Computed values

hydroxylated hexagonal La₂O₃(0001) (10.0 OH/nm²), N atom (in C12H29N3Ta; bonded to 2 C and Ta; one of 2 alike) of the adsorbed product of the step O-H* + Ta(NtBu)(NEt2)3 → O-Ta(NtBu)(NEt2)2* + HNEt2, 0.83 nm⁻² coverage / r²SCAN ΔSCF on r²SCAN+rVV10 geometries (remark: not checked against measurements; one of several forms of this termination; the surface is metastable, as it has a lower form; the product may have lower forms; a little less sure, as it converged slowly) / core-level N 1s binding-energy shift relative to N bonded to 2 C and Ta in gaseous Ta(NtBu)(NEt2)3 -1.58 eV / final-state (screening) part of the N 1s shift (relative to N bonded to 2 C and Ta in gaseous Ta(NtBu)(NEt2)3) -0.81 eV
reaction Al(C₂H₅)₃* → Al(C₂H₅)₂* + C₂H₅* on Al/Ni-terminated NiAl(110) precovered with 0.6 iPr-amd per nm², 1.64 nm² cell, iPr-amd: N,N'-diisopropylacetamidinate / harmonic transition-state theory on rev-vdW-DF2 (remark: this method missed its lab check on clean surfaces' barriers; may be too fast, as any rise to the separated fragments isn't counted) / log10 of the forward rate constant in s⁻¹ at 200 °C 9.6 / log10 of the forward rate constant in s⁻¹ at 300 °C 10.1 / log10 of the forward rate constant in s⁻¹ at 400 °C 10.5 / log10 of the reactive sticking coefficient at 300 °C, neglecting site blocking by the layer 0.0